a-InGaZnO$_4$ cooled at a rate of 270 × 10¹² K/s, O atom (bonded to 1 In and 2 Zn; 3.54 Å from the defect) at interstitial H (charge -1; as a hydroxyl; nearest metals Zn at 2.5 Å, Ga at 2.6 Å, Zn at 2.6 Å, Ga at 2.8 Å and In at 2.8 Å)
functional: HSE06 on r²SCAN geometries
remark: such values missed their lab check; a learned potential made the glass; it may ionize in a larger cell; metals trap two of the electrons, and in HSE06 such forms are almost never as stable as charge +1
¹⁷O QCC (C_Q): 5.29 MHz